Calculated properties

LaNiGa3(100) [I-4m2], 8.4 Å film by r2SCAN meta-GGA => mean nearest-neighbour distance 2.545 Å, vertical distance between the film's topmost and bottommost nuclei 7.209 Å, shortest interatomic distance d_min 2.379 Å
PtSSe [R-3m], free-standing 2D crystal, 1 layer by HSE06+D3 => mean nearest-neighbour distance 2.422 Å, thickness between the outermost atoms 2.544 Å, cell parameter a 3.592 Å
Hf2PdCu2(100) [P4/mbm], 3.4 Å film by r2SCAN meta-GGA => mean nearest-neighbour distance 2.608 Å, vertical distance between the film's topmost and bottommost nuclei 2.350 Å, shortest interatomic distance d_min 2.589 Å
SrScCuSeTe2(110) [Cmcm], 4.0 Å film by HSE06 hybrid DFT => mean nearest-neighbour distance 2.567 Å, vertical distance between the film's topmost and bottommost nuclei 3.095 Å, shortest interatomic distance d_min 2.344 Å
Co4Ni, film with its surfaces parallel to the (110) planes, about 8 Å thick ({210} on the underlying cubic axes), with Ru for the outermost Co by DFT (PBEsol) => mean nearest-neighbour distance 2.424 Å, thickness between the outermost atoms 6.991 Å, substituent–host nearest-neighbor distance in the film 2.414 Å
ZrAu2Ga(110) [Fm-3m], 4.6 Å film by r2SCAN meta-GGA => mean nearest-neighbour distance 2.796 Å, vertical distance between the film's topmost and bottommost nuclei 2.819 Å, shortest interatomic distance d_min 2.737 Å
CdHg4Te5(100) [Imm2], 9.2 Å film by r2SCAN meta-GGA => mean nearest-neighbour distance 2.772 Å, vertical distance between the film's topmost and bottommost nuclei 7.553 Å, shortest interatomic distance d_min 2.760 Å
SnSSe [C2/c], sheet, 2 layers by HSE06+D3 => mean nearest-neighbour distance 2.598 Å, thickness between the outermost atoms 9.435 Å, average interlayer distance d 6.263 Å
SrRh2SiGe(110) [P4/nmm], 4.2 Å film by r2SCAN meta-GGA => mean nearest-neighbour distance 2.507 Å, vertical distance between the film's topmost and bottommost nuclei 2.579 Å, shortest interatomic distance d_min 2.329 Å
AuCu(110) [Pm-3m], 4.3 Å film by r2SCAN meta-GGA => mean nearest-neighbour distance 2.614 Å, vertical distance between the film's topmost and bottommost nuclei 2.412 Å, shortest interatomic distance d_min 2.614 Å
PdNiAu2Sn6 [P21/c], (010) surface, 9.6 Å film by r2SCAN meta-GGA => mean nearest-neighbour distance 2.619 Å, vertical distance between the film's topmost and bottommost nuclei 8.361 Å, shortest interatomic distance d_min 2.463 Å
SrCa4S5 [C2/m], (100) surface, 11.6 Å film by HSE06 hybrid DFT => mean nearest-neighbour distance 2.713 Å, vertical distance between the film's topmost and bottommost nuclei 10.50 Å, shortest interatomic distance d_min 2.614 Å
Ti2TaSn(110) [P4/mmm], 4.8 Å film by r2SCAN meta-GGA => mean nearest-neighbour distance 2.729 Å, vertical distance between the film's topmost and bottommost nuclei 3.146 Å, shortest interatomic distance d_min 2.659 Å
Sc3TiIr4(110) [P4/mmm], 10.9 Å film by r2SCAN meta-GGA => mean nearest-neighbour distance 2.673 Å, vertical distance between the film's topmost and bottommost nuclei 9.174 Å, shortest interatomic distance d_min 2.498 Å
Ti5Ru4Rh(110) [P4/mmm], 4.3 Å film by r2SCAN meta-GGA => mean nearest-neighbour distance 2.492 Å, vertical distance between the film's topmost and bottommost nuclei 2.113 Å, shortest interatomic distance d_min 2.472 Å
Ba2AuCu, film with its surfaces parallel to the (11-20) planes, about 9 Å thick, with Hg for the outermost Au by DFT (PBEsol) => mean nearest-neighbour distance 2.907 Å, thickness between the outermost atoms 7.045 Å, substituent–host nearest-neighbor distance in the film 2.594 Å